DFT results

compound	space group	theory	result	lab value
CaHf4N5	I4/m, no. 87	r2SCAN	theoretical density 11.47 g/cm3; energy above the lowest-energy combination of other phases 44 meV atom⁻¹; cohesive energy per atom 6.99 eV per atom; DOS at the Fermi level 0.23 per eV per atom	-
V2ReOs	Fm-3m, no. 225	r2SCAN	theoretical density 14.52 g/cm3; energy above the lowest-energy combination of other phases 2 meV atom⁻¹; cohesive energy per atom 6.65 eV per atom; DOS at the Fermi level 0.72 per eV per atom	-
Rh3Cu5	R-3m, no. 166	r2SCAN	theoretical density 10.37 g/cm3; energy above the lowest-energy combination of other phases 51 meV atom⁻¹; cohesive energy per atom 4.42 eV per atom; DOS at the Fermi level 0.84 per eV per atom	-
Cu2HgSnSe2S2	C2, no. 5	r²SCAN+rVV10	theoretical density 6.14 g/cm3; energy above the lowest-energy combination of other phases 25 meV atom⁻¹; cohesive energy per atom 3.36 eV per atom; DOS at the Fermi level 0.00 per eV per atom	-
Cu2SnSe2S	Cc	r2SCAN	theoretical density 5.46 g/cm3; energy above the lowest-energy combination of other phases 18 meV atom⁻¹; cohesive energy per atom 3.55 eV per atom	-
orthorhombic SrPbO3	Pnma	r²SCAN+rVV10	theoretical density 7.80 g/cm3; energy above the lowest-energy combination of other phases -36 meV atom⁻¹; cohesive energy per atom 4.72 eV per atom	density = 7.828 g/cm³ (perovskite, from unit-cell volume)
Nd3Dy	P63/mmc	r²SCAN+rVV10	theoretical density 7.15 g/cm3; DOS at the Fermi level 1.25 per eV per atom	-
C40 NbGe2	-	r2SCAN	theoretical density 8.15 g/cm3; energy above the lowest-energy combination of other phases -33 meV atom⁻¹; cohesive energy per atom 5.06 eV per atom; DOS at the Fermi level 0.47 per eV per atom	density = 8.295 g/cm³ (CrSi2 type, X-ray density)